Calculated properties

[SevenNet-l3i5 (machine-learned potential)] Nb7WCo16 [P-43m] (remark: doubtful: the cell and its end members may not have kept one structure): energy of mixing from NbCo2 and WCo2 in the Fd-3m structure = 9.744 meV/atom